Computed values

crystal; case; method; remark; initial-state chemical shift of the O 1s binding energy from its mean in the defect-free film [eV]; initial-state ΔBE(O 1s) vs. the same atom without the defect [eV]
amorphous InGaZnO4 of low density (5.53 g/cm³); "O atom (bonded to 2 Ga and 1 Zn; 3.17 Å from the defect) at an O vacancy (charge +2; the missing O was bonded to 1 In, 1 Ga and 2 Zn; nearest metals Ga at 2.4 Å, In at 2.5 Å, Zn at 2.5 Å, Zn at 2.8 Å and Ga at 3.2 Å)"; r²SCAN; "not checked against measurements; a learned potential made the glass; without the cell's charged background, about 0.2 eV higher per unit of positive charge; with the core hole its sign may differ"; 0.55; 0.20